Calculated properties

The (100) facet of HfAg3 (P4/nmm, tetragonal) (8.0 Å film) was studied in SG4, where its vacuum work function equals 3.66 eV.

The (010) facet of Rb2ZrCl4Br2 (C2/m, monoclinic) (3.6 Å film) was studied in HSEsol, where its conduction band minimum below the vacuum level equals 3.05 eV.

Within PBEsol, a neutral silicon vacancy defect (site 5 of 7) in GeSi13 (Imm2, orthorhombic) (70-atom cell, Ge-rich) is found to have an energy of formation of 3.23 eV.

The (010) facet of Ni2VP3 (Pmc21, orthorhombic) (8.6 Å film) was studied in PBEsol, where its calculated bandgap equals 0.00 eV.

A neutral zinc vacancy defect (site 1 of 7) in ordered Mg0.125Zn0.875Se0.125Te0.875 (Cm, monoclinic) (32-atom cell, from the pure elements) was studied in HSE06 (remark: doubtful: it includes the strain energy of another functional's geometry), where its energy of formation equals 3.19 eV.

Within r²SCAN, a neutral Sb vacancy in SrPt5Sb (P-1) (42-atom cell) is found to have a N(E) within ~0.4 eV of EF of 0.639 states/eV per atom.

Within r²SCAN, the (001) surface of CoAl (P213) (9.1 Å film) is found to have a N(E) within ~0.2 eV of EF of 0.640 states/eV per atom, a spin polarization P close to the Fermi level of -27.88 % and a maximum atom-resolved spin moment of 1.437 Bohr magnetons.

Within LDA, the neutral tellurium self-interstitial in ordered PbS0.75Te0.25 (Pm, monoclinic) (32-atom cell, from the pure elements) (remark: doubtful: it includes the strain energy of another functional's geometry) is found to have an energy of formation of 1.07 eV.

Within HSE06, the (110) facet of rock-salt GaN (7.5 Å film) is found to have a calculated bandgap of 0.25 eV. When bulk GaN (phase not stated) is measured, the band gap is 3.4 eV (direct, approximate).

Within r²SCAN+D3(BJ)-ATM+SOC, Ir substituting for Sc in Sc2C (P-3m1) (1 in 18) is found to have a substitutional energy of 0.62 eV.

Within HSE06, the (11-20) facet of BaHfAs2 (P63/mmc, hexagonal) (8.0 Å film) is found to have a calculated smallest direct gap of 0.793 eV.

Within r²SCAN+D3(BJ), a tellurium substitutional on sulfur (site 7 of 8) in HfNbSn2S8 (P3m1, trigonal) (1 in 24) (remark: doubtful: the cells may differ in a second way, such as a distortion that only some of them made, so their differences needn't come from the stated change) is found to have a N(E) within ~0.4 eV of EF of 0.203 states/eV per atom.

A neutral bismuth-on-magnesium antisite in MgBi2 (C2/m, monoclinic) (36-atom cell, Bi-rich) was studied in r²SCAN+SOC (remark: doubtful: it includes the strain energy of another functional's geometry), where its energy of formation equals 0.91 eV.

V4Cr3 (Cm, monoclinic) was studied in PBEsol, where its cell volume per atom equals 12.1 A^3/atom.

Ga7SeN8 (Cm, monoclinic) (close pair) was studied in PBEsol, where its pair interaction energy (negative = attractive) equals -1.272 eV.

A neutral zirconium vacancy defect in ScZrSi (P4/nmm, tetragonal) (24-atom cell, from the pure elements) was studied in vdW-DF3-opt1, where its energy of formation equals 1.68 eV.